DFT results

OFR2 run on orthorhombic AlMo3 (Cmcm) finished: density of states within about 0.2 eV of the Fermi level = 0.917 states/eV per atom
MACE-MPA-0+D3(BJ) (machine-learned potential) run on orthorhombic SbTaO4 (Pnc2) finished: formation energy = -2.35 eV/atom